- monoclinic InB$_{2}$N$_{3}$ (Cm), strained +3% in shear between [100] and [010]: PBE average nearest-neighbour interatomic distance 1.568 Å, shortest B nearest-neighbour distance 1.443 Å, longest center-to-vertex distance in the B coordination polyhedron 1.527 Å
- orthorhombic SnCuAg$_{2}$ (Pmm2), +1.6% (001) biaxial strain, out-of-plane dimension fixed: PBEsol average nearest-neighbour interatomic distance 2.837 Å, shortest Sn nearest-neighbour distance 2.822 Å, longest center-to-vertex distance in the Sn coordination polyhedron 2.997 Å
- monoclinic ZrHf$_{3}$Se$_{3}$STe$_{4}$ (Cm), uniaxial [010] strain of +1.6%, laterally clamped: PBE+D3(BJ) average nearest-neighbour interatomic distance 2.704 Å, shortest S nearest-neighbour distance 2.516 Å, longest center-to-vertex distance in the S coordination polyhedron 2.558 Å
- TaMo2N3 (P-3m1), +1.5% biaxial strain in the (10-10) plane, other dimensions held: PBEsol average nearest-neighbour interatomic distance 2.193 Å, shortest Ta nearest-neighbour distance 2.209 Å, longest center-to-vertex distance in the Ta coordination polyhedron 2.220 Å
- orthorhombic titanium orthosilicate (Cmmm), +1.6% (001) biaxial strain, out-of-plane dimension fixed: PBE average nearest-neighbour interatomic distance 1.857 Å, shortest Ti nearest-neighbour distance 1.934 Å, longest center-to-vertex distance in the Ti coordination polyhedron 2.064 Å
- carbon, freestanding sheet, in-plane strain: +1%, biaxial: r2SCAN average nearest-neighbour interatomic distance 1.432 Å, thickness t measured between outermost atomic centres 0.000 Å, shortest C nearest-neighbour distance 1.432 Å, longest center-to-vertex distance in the C coordination polyhedron 1.432 Å
- cubic ordered GaSb$_{0.75}$P$_{0.25}$ (P-43m), at the lattice parameters of In$_{4}$Sb$_{3}$P: PBE average nearest-neighbour interatomic distance 2.730 Å, mean bond length between the Ga site and its 4 nearest neighbours 2.802 Å
- SbNbC$_{2}$, freestanding sheet, +1.2% in-plane uniaxial strain perpendicular to the shortest lattice vector: PBEsol average nearest-neighbour interatomic distance 2.089 Å, thickness t measured between outermost atomic centres 3.636 Å, shortest Nb nearest-neighbour distance 2.020 Å, longest center-to-vertex distance in the Nb coordination polyhedron 2.102 Å, in-plane transverse strain -0.447 %
- orthorhombic antimony(III) oxide (Fdd2): PBE (remark: doubtful) average nearest-neighbour interatomic distance 1.977 Å, lattice parameter along the a axis 9.577 Å, cell length b 22.29 Å
- AgCu5Sn2 (Pm), +2.4% uniaxial strain along [001], other dimensions held: LDA average nearest-neighbour interatomic distance 2.616 Å, shortest Sn nearest-neighbour distance 2.709 Å, longest center-to-vertex distance in the Sn coordination polyhedron 2.958 Å
- cubic AgBa$_{2}$Sb (Fm-3m), strained +2.25% in shear between [110] and [001]: PBE average nearest-neighbour interatomic distance 3.583 Å, shortest Sb nearest-neighbour distance 3.592 Å, longest center-to-vertex distance in the Sb coordination polyhedron 3.658 Å
- monoclinic Zn$_{3}$HgS$_{2}$Se$_{2}$ (Cm), uniaxial [100] strain of +1.5%, laterally clamped: r2SCAN average nearest-neighbour interatomic distance 2.411 Å, shortest Hg nearest-neighbour distance 2.530 Å, longest center-to-vertex distance in the Hg coordination polyhedron 2.636 Å
- tantalum ditelluride, freestanding sheet: PBE average nearest-neighbour interatomic distance 2.815 Å, thickness t measured between outermost atomic centres 3.663 Å, lattice parameter along the a axis 3.703 Å, mean bond length between the Te site and its 3 nearest neighbours 2.815 Å
- tetragonal AuSbS$_{2}$ (P4mm), uniaxial [110] strain of +2.4%, laterally clamped: PBE+D3(BJ) average nearest-neighbour interatomic distance 2.536 Å, shortest Sb nearest-neighbour distance 2.706 Å, longest center-to-vertex distance in the Sb coordination polyhedron 2.706 Å
- rhombohedral aluminum oxide (R3m), uniaxial [0001] strain of +2.4%, laterally clamped: PBE average nearest-neighbour interatomic distance 1.893 Å, shortest Al nearest-neighbour distance 1.753 Å, longest center-to-vertex distance in the Al coordination polyhedron 2.048 Å
- ordered MoTe$_{1.5}$S$_{0.5}$, freestanding sheet, in-plane strain: +1.2%, biaxial: r2SCAN average nearest-neighbour interatomic distance 2.574 Å, thickness t measured between outermost atomic centres 3.699 Å, shortest S nearest-neighbour distance 2.412 Å, longest center-to-vertex distance in the S coordination polyhedron 2.443 Å
- orthorhombic NiPt$_{2}$Co (Pmmm), +3% (100) biaxial strain, out-of-plane dimension fixed: PBEsol average nearest-neighbour interatomic distance 2.666 Å, shortest Ni nearest-neighbour distance 2.666 Å, longest center-to-vertex distance in the Ni coordination polyhedron 2.748 Å
- C54 TiSi2 (Fddd), +2.4% uniaxial strain along [010], other dimensions held: PBE average nearest-neighbour interatomic distance 2.546 Å, shortest Si nearest-neighbour distance 2.538 Å, longest center-to-vertex distance in the Si coordination polyhedron 2.852 Å
- BiSb$_{3}$Se$_{6}$, freestanding sheet: PBE average nearest-neighbour interatomic distance 2.821 Å, thickness t measured between outermost atomic centres 6.968 Å, lattice parameter along the a axis 4.090 Å, cell length b 7.115 Å, mean first-shell distance at the Se site 2.939 Å
- rhombohedral Hg$_{6}$ZnMgSeSTe$_{6}$ (R3m), +1.5% (0001) biaxial strain, out-of-plane dimension fixed: PBEsol average nearest-neighbour interatomic distance 2.663 Å, shortest S nearest-neighbour distance 2.374 Å, longest center-to-vertex distance in the S coordination polyhedron 2.675 Å
- orthorhombic ordered NiGe$_{0.5}$Si$_{0.5}$ (Pmm2), uniaxial [001] strain of +2.4%, laterally clamped: PBEsol average nearest-neighbour interatomic distance 2.386 Å, shortest Ni nearest-neighbour distance 2.358 Å, longest center-to-vertex distance in the Ni coordination polyhedron 2.725 Å
- hexagonal InPGe (P6$_{3}$/mmc), at the lattice parameters of InBGe: PBEsol average nearest-neighbour interatomic distance 2.433 Å, mean bond length between the P site and its 3 nearest neighbours 2.032 Å
- MoSe2, sheet, +1% biaxial strain in its plane: PBEsol average nearest-neighbour interatomic distance 2.522 Å, thickness t measured between outermost atomic centres 3.305 Å, shortest Se nearest-neighbour distance 2.522 Å, longest center-to-vertex distance in the Se coordination polyhedron 2.522 Å
- MgCdIn4O8 (F-43m), -3% uniaxial strain along [110], other dimensions held: PBEsol average nearest-neighbour interatomic distance 2.107 Å, shortest O nearest-neighbour distance 2.029 Å, longest center-to-vertex distance in the O coordination polyhedron 2.199 Å